First-principles data

According to r²SCAN+U and HSE06, W2CrLiO8 in C2/c has a static relative permittivity of 15.9.

According to r²SCAN+U, MnZnAsO6 in P-31c has an rms displacement of Zn along c at 298 K of 0.086 Å, an rms vibrational amplitude of zinc in a direction perpendicular to c at 298 K of 0.087 Å, an rms displacement of Mn along c at 298 K of 0.072 Å, an rms vibrational amplitude of manganese in a direction perpendicular to c at 298 K of 0.062 Å, an rms displacement of As along c at 298 K of 0.067 Å and an rms vibrational amplitude of arsenic in a direction perpendicular to c at 298 K of 0.068 Å.

At the r²SCAN+U level, monoclinic lithium iron silicate in P21/c (600 K) shows an upper cut-off frequency enclosing 50% of the integrated spectral thermal conductivity κ(ω) of 66 cm⁻¹ and an upper cut-off frequency enclosing 90% of the integrated spectral thermal conductivity κ(ω) of 166 cm⁻¹.

At the r²SCAN+rVV10 level, chalcostibite copper antimony disulfide in Pnma (300 K) shows a median speed of the phonons responsible for heat conduction along the hardest heat-flow direction of 1.4 km s⁻¹ and a median lifetime of heat-carrying phonons along the direction of lowest thermal conductivity of 37 ps.

According to r²SCAN+rVV10, MoW3Se4S4 in P-6m2 (300 K) has a lattice thermal conductivity along the a axis within a single 100 nm grain of 32 W/(m·K), a b-axis lattice thermal conductivity of a single 100 nm grain of 32 W/(m·K) and an intragrain lattice thermal conductivity along c for a grain size of 100 nm of 0.36 W/(m·K).

According to r²SCAN+SOC, electrons in ThGeO4 in I41/a has a Seebeck coefficient S at T = 900 K and doping concentration 1e+18 cm⁻³ of -668 μV/K, a Seebeck coefficient S at T = 900 K and doping concentration 1e+19 cm⁻³ of -472 μV/K, a Seebeck coefficient S at T = 900 K and doping concentration 1e+20 cm⁻³ of -287 μV/K and a Seebeck coefficient S at T = 900 K and doping concentration 1e+21 cm⁻³ of -151 μV/K.

According to HSE06+SOC, free carriers (electrons) in HfScCuS4 in Imma has a highest power factor normalised by the relaxation time at room temperature of 2.8 ×10¹⁰ W/(m K² s), a highest power factor normalised by the relaxation time at 600 K of 12 ×10¹⁰ W/(m K² s) and a highest power factor normalised by the relaxation time at 900 K of 28 ×10¹⁰ W/(m K² s).

At the HSE06+SOC level, Ni3InN in Pm-3m shows an intrinsic carrier concentration ni at room temperature of 2e+21 per cm³, an intrinsic carrier concentration ni at T = 600 K of 2.1e+21 per cm³ and an intrinsic carrier concentration ni at T = 900 K of 2.2e+21 per cm³.

According to r²SCAN+SOC, CuNaO in I4/mmm (remark: The holes are so heavy that they may hop rather than move in bands, which the calculation assumes) has a thermopower S (undoped, a direction, 900 K) of -915 μV/K and a thermoelectric power of the undoped crystal parallel to the c axis at 900 K of -489 μV/K.

According to r²SCAN, sodium beryllate in P21/c has a NLO coefficient d_powder of 0.00 pm/V and a maximum SHG coefficient d for parallel pump and harmonic polarizations of 0.00 pm/V.

At the HSE06 level, 2H-chromium disulfide shows an electronic part of the relative permittivity (εel) of 19.6, a refractive index n of 4.43, a birefringence of 2.707, a reflectance R (hν < Eg) of 0.399 and an electronic contribution to the polarizability of 10.5 Å³ per formula unit.

According to r²SCAN+SOC, Sc4GeTe4 in C2/m (remark: The undoped crystal's own electrons and holes change the coefficient by 10 μV/K or more up to 10²⁰ per cm³ at 300 K, up to 10²⁰ at 600 K and up to 10²⁰ at 900 K, and the second set's often at heavier doping and lower temperature too. Those values, of which some even have their sign reversed, hang on the overlap, and on giving electrons and holes the same relaxation time. r2SCAN can close a real gap. HSE06 gives these bands no gap) has an intrinsic conductivity normalised by the relaxation time τ at room temperature of 40 ×10¹⁸ per Ω m s, an intrinsic conductivity normalised by the relaxation time τ at 600 K of 42 ×10¹⁸ per Ω m s and an intrinsic conductivity normalised by the relaxation time τ at 900 K of 45 ×10¹⁸ per Ω m s.